DFT results

When B2O3 (Cmc21) is calculated with AFQMC on cohesion (against r2SCAN), the auxiliary-field quantum Monte Carlo correction to the cohesive energy is -0.07 eV atom⁻¹.

When ordered Hg0.5Zn0.5As2 (C2, #5) is calculated with AFQMC on cohesion (against r2SCAN+rVV10), the auxiliary-field quantum Monte Carlo correction to the cohesive energy is -0.22 eV atom⁻¹.

We ran AFQMC on cohesion (against r2SCAN) on AlBeLiO3 (R3m, #160) and found that its auxiliary-field quantum Monte Carlo correction to the cohesive energy is -0.03 eV atom⁻¹.

When Cd4AsPBr2 (I-42m, #121) is calculated with AFQMC on cohesion (against r2SCAN+rVV10), the auxiliary-field quantum Monte Carlo correction to the cohesive energy is -0.14 eV atom⁻¹.

When SrLiNaS2 (P3m1, #156) is calculated with AFQMC on cohesion (against r2SCAN+rVV10), the auxiliary-field quantum Monte Carlo correction to the cohesive energy is -0.10 eV atom⁻¹.

When Li2B3O4N (Pm, #6) is calculated with AFQMC on cohesion (against r2SCAN), the auxiliary-field quantum Monte Carlo correction to the cohesive energy is -0.02 eV atom⁻¹.

We ran AFQMC on cohesion (against r2SCAN) on GaZn2MgN3 (R3m, #160) and found that its auxiliary-field quantum Monte Carlo correction to the cohesive energy is 0.02 eV atom⁻¹.

We ran AFQMC on cohesion (against r2SCAN) on AlSi3C3N (P3m1) and found that its auxiliary-field quantum Monte Carlo correction to the cohesive energy is 0.04 eV atom⁻¹.

When Ag3HSe2O8 (P-1, #2) is calculated with AFQMC on cohesion (against r2SCAN), the auxiliary-field quantum Monte Carlo correction to the cohesive energy is -0.01 eV atom⁻¹.

When AlMg2CuTe4 (I-42m, #121) is calculated with AFQMC on cohesion (against r2SCAN+rVV10), the auxiliary-field quantum Monte Carlo correction to the cohesive energy is -0.15 eV atom⁻¹.

When CuPN2 (I-42d) is calculated with AFQMC on cohesion (against r2SCAN), the auxiliary-field quantum Monte Carlo correction to the cohesive energy is 0.01 eV atom⁻¹.

We ran AFQMC on cohesion (against r2SCAN) on Cs2SiP2 (Ibam, #72) and found that its auxiliary-field quantum Monte Carlo correction to the cohesive energy is 0.09 eV atom⁻¹.

When AZTS (Ag2ZnSnS4) (I-42m, #121) is calculated with AFQMC on cohesion (against r2SCAN), the auxiliary-field quantum Monte Carlo correction to the cohesive energy is 0.05 eV atom⁻¹.

When cubic antiperovskite Ca3PN is calculated with AFQMC on cohesion (against r2SCAN), the auxiliary-field quantum Monte Carlo correction to the cohesive energy is -0.23 eV atom⁻¹.

When ZrAl4Mg2SiN8 (P1, #1) is calculated with AFQMC on cohesion (against r2SCAN), the auxiliary-field quantum Monte Carlo correction to the cohesive energy is 0.03 eV atom⁻¹.

We ran AFQMC on cohesion (against r2SCAN) on Ge2B2O7 (C2, #5) and found that its auxiliary-field quantum Monte Carlo correction to the cohesive energy is -0.02 eV atom⁻¹.

We ran AFQMC on cohesion (against r2SCAN) on BaHg2(AsO4)2 (P-1) and found that its auxiliary-field quantum Monte Carlo correction to the cohesive energy is 0.03 eV atom⁻¹.

When Mo2WBe3N6 (Cm, #8) is calculated with AFQMC on cohesion (against r2SCAN), the auxiliary-field quantum Monte Carlo correction to the cohesive energy is 0.17 eV atom⁻¹.

When LiAl(SeO4)2 (P-4) is calculated with AFQMC on cohesion (against r2SCAN), the auxiliary-field quantum Monte Carlo correction to the cohesive energy is 0.00 eV atom⁻¹.

When LiSi2N3 (Cmc21, #36) is calculated with AFQMC on cohesion (against r2SCAN), the auxiliary-field quantum Monte Carlo correction to the cohesive energy is 0.08 eV atom⁻¹.

We ran AFQMC on cohesion (against r2SCAN+rVV10) on ZrOSe (Pnma, #62) and found that its auxiliary-field quantum Monte Carlo correction to the cohesive energy is -0.04 eV atom⁻¹.

When ordered Mg0.75Hg0.25O (Pmn21, #31) is calculated with AFQMC on cohesion (against r2SCAN), the auxiliary-field quantum Monte Carlo correction to the cohesive energy is -0.03 eV atom⁻¹.